A surface O atom (bonded to Hf, and to Si of the adsorbate; accepting an H bond from O; 0.3 Å below the adsorbate-free surface's top heavy atom) beside the adsorbed product of the step O-H* + SiH(NMe2)3 → O-SiH(NMe2)2* + HNMe2 on hydroxylated monoclinic HfO2(-111), with 2.3 terminal OH, 2.3 bridging OH and 2.3 H2O per nm² (coverage 0.76 per nm²) was studied in PBEsol ΔSCF on r2SCAN+rVV10 geometries (remark: its lab check passed, but had no case like this; the product may have lower forms), where its BE(O 1s) relative to E_vac of the surface prior to adsorption (single-line experimental calibration) equals 535.55 eV and its O 1s binding energy shift relative to the substrate peak equals 0.66 eV.

A surface O atom (bonded to 2 Al, and to Al of the adsorbate; accepting an H bond from O; 0.1 Å above the adsorbate-free surface's top heavy atom) beside the adsorbed product of the step O-AlEt2* + H2O2 → O-AlEt(OEt)* + H2O (earlier: AlEt3 monomer binds at O-H and loses Et as C2H6) on hydroxylated α-Al₂O₃(0001) surface with 15.3 bridging OH groups per nm² (adsorbate coverage of 0.73 per nm²) was studied in PBEsol ΔSCF on r2SCAN+rVV10 geometries (remark: its lab check passed, but had no case like this; the product may have lower forms), where its BE(O 1s) relative to E_vac of the surface prior to adsorption (single-line experimental calibration) equals 534.14 eV and its O 1s binding energy shift relative to the substrate peak equals -0.20 eV.